r2SCAN run on TaAu₆Sb [P4/mmm], at the lattice parameters of TaPd₆Sb finished: C33 = 332.4 GPa, C44 = 33.68 GPa, Poisson's ratio (Voigt–Reuss–Hill average) = 0.451, longitudinal wave speed c_L in a polycrystal = 4.278 km/s, polycrystalline shear wave velocity = 1.282 km/s, Debye temperature from elastic constants = 173.3 K
vdW-DF2 run on YSc₂AlC [P4/mmm] finished: C33 = 189.3 GPa, C44 = 59.47 GPa, Poisson's ratio (Voigt–Reuss–Hill average) = 0.187, longitudinal wave speed c_L in a polycrystal = 7.072 km/s, polycrystalline shear wave velocity = 4.387 km/s, Debye temperature from elastic constants = 522.9 K
r2SCAN run on Fe₂NiPb [P4/mmm] finished: C33 = 196.5 GPa, C44 = 41.22 GPa, largest single-site spin moment (m_max) = 2.923 μB
HSE06 run on SrLa₂PbO₆ [R3̄] finished: C33 = 127.1 GPa, C44 = 34.56 GPa, Poisson's ratio (Voigt–Reuss–Hill average) = 0.281, longitudinal wave speed c_L in a polycrystal = 4.723 km/s, polycrystalline shear wave velocity = 2.606 km/s, Debye temperature from elastic constants = 338.6 K
r2SCAN run on Rb₂Ge₂PAs [P3m1] finished: C33 = 64.95 GPa, C44 = 22.80 GPa, Poisson's ratio (Voigt–Reuss–Hill average) = 0.232, longitudinal wave speed c_L in a polycrystal = 4.047 km/s, polycrystalline shear wave velocity = 2.389 km/s, Debye temperature from elastic constants = 259.6 K
PBEsol run on CsPdO₆Cl [P312] finished: C33 = 72.11 GPa, C44 = 12.42 GPa, Poisson's ratio (Voigt–Reuss–Hill average) = 0.309, longitudinal wave speed c_L in a polycrystal = 4.670 km/s, polycrystalline shear wave velocity = 2.453 km/s, Debye temperature from elastic constants = 329.6 K
PBEsol run on Mg₅RhCu [P4/mmm] finished: C33 = 77.35 GPa, C44 = 35.15 GPa, Poisson's ratio (Voigt–Reuss–Hill average) = 0.305, longitudinal wave speed c_L in a polycrystal = 5.123 km/s, polycrystalline shear wave velocity = 2.713 km/s, Debye temperature from elastic constants = 339.9 K
BEEF-vdW run on Ba2HfO4 [I4/mmm] finished: C33 = 178.2 GPa, C44 = 46.25 GPa, Poisson's ratio (Voigt–Reuss–Hill average) = 0.268, longitudinal wave speed c_L in a polycrystal = 5.100 km/s, polycrystalline shear wave velocity = 2.871 km/s, Debye temperature from elastic constants = 369.2 K